Compound; Symmetry; Functional; Result
KAgTiF₆; P312; r2SCAN shifted to the HSE06 gap; "long-wavelength refractive index 1.50; electronic contribution to the dielectric constant 2.26; index of refraction n for 589 nm light 1.52; birefringence Δn at long wavelengths 0.035; birefringence at 589 nm 0.040; Abbe coefficient 43"
FeNF₂; C2/m; r2SCAN+U+rVV10; "3d orbital population per Fe atom (occupied states) 6.1; centre of gravity of the occupied Fe 3d states with respect to the top of the valence band -3.34 eV; 2p orbital population per N atom (occupied states) 3.0; centre of gravity of the occupied N 2p states with respect to the top of the valence band -5.68 eV; 2p orbital population per F atom (occupied states) 5.7; centre of gravity of the occupied F 2p states with respect to the top of the valence band -5.26 eV"
InCrF₃; P-1; r2SCAN+U+rVV10; "minimum Cr–F interatomic distance 1.92 Å; minimum In–F interatomic distance 2.37 Å"
Ti₃O; Cmmm; r2SCAN meta-GGA; "second-order elastic constant C44 69.0 GPa; second-order elastic constant C55 99.1 GPa; second-order elastic constant C66 116 GPa"
Hg₂Cr₂O₈·H₂O; C2/c; r2SCAN+rVV10; "5d orbital population per Hg atom (occupied states) 9.8; centre of gravity of the occupied Hg 5d states with respect to the top of the valence band -4.64 eV; 3d orbital population per Cr atom (occupied states) 3.9; centre of gravity of the occupied Cr 3d states with respect to the top of the valence band -3.72 eV; 2p orbital population per O atom (occupied states) 4.8; centre of gravity of the occupied O 2p states with respect to the top of the valence band -2.53 eV"
hexagonal bismuth(III) phosphate; P3₁21; r2SCAN meta-GGA; "ab-plane effective electron mass 2.1 m_e; electron m* (∥ c) 0.65 m_e"
C₂H₉B₃Cl₂N₄; P-1; r2SCAN+rVV10; "2p orbital population per N atom (occupied states) 4.1; centre of gravity of the occupied N 2p states with respect to the top of the valence band -5.17 eV; 3p orbital population per Cl atom (occupied states) 5.3; centre of gravity of the occupied Cl 3p states with respect to the top of the valence band -3.60 eV"
rubidium perbromate; Pnma; r2SCAN meta-GGA; "conduction-band density-of-states effective mass 0.81 m_e; conduction band effective density of states Nc at 300 K 1.8e+19 cm^-3; CB1–CB2 separation 0.46 eV; hole effective mass mp* 16 m_e; hole DOS effective mass 20 m_e; effective DOS Nv (T = 300 K) 2.2e+21 cm^-3"